Computed values

1. orthorhombic Pb3S2Se (space group Immm): PW91 calculated maximum gap around the Fermi energy 0.340 eV, calculated energy of the lowest unoccupied state relative to the highest occupied state 0.340 eV